2H β-gallium selenide, two-dimensional structure, 2-layer stack; PBE+D3(BJ); cleavage energy 0.30 J/m²
TaSTe (#160), two-dimensional structure, layer number N = 1; PBE+D3(BJ); cleavage energy 0.63 J/m²
arsenic trioxide (As₂O₃) (#43), two-dimensional structure, layer number N = 1; PBE+D3(BJ); cleavage energy 0.20 J/m²
Mg3ICl5 (P31m), sheet, 2 layers; PET-OMAD-S+D3(BJ) (machine-learned potential); cleavage energy 0.27 J/m²
Cu₂STe (#99), two-dimensional structure, 2-layer stack; PBE+D3(BJ); cleavage energy 0.87 J/m²
Zr3TiSe8 (Pmm2), sheet, 1 layer; PET-OMAD-S+D3(BJ) (machine-learned potential); cleavage energy 0.75 J/m²
W2MoS3Se3 (Cm), sheet, 1 layer; vdW-DF2; cleavage energy 0.31 J/m²
brucite (MgH₂O₂), two-dimensional structure, 2-layer stack; rev-vdW-DF2; cleavage energy 0.48 J/m²
TiSnSe₄ (#10), two-dimensional structure, layer number N = 1; PBE+D3(BJ); cleavage energy 0.42 J/m²
BiSb₃Te₆ (#8), two-dimensional structure, layer number N = 1; PBE+D3(BJ); cleavage energy 0.46 J/m²
Hf₂S₃Se (#8), two-dimensional structure, 2-layer stack; r2SCAN+D3(BJ); cleavage energy 0.34 J/m²
Si₂CO₂ (#119), two-dimensional structure, layer number N = 1; MACE-MPA-0+D3(BJ) (machine-learned potential); cleavage energy 0.37 J/m²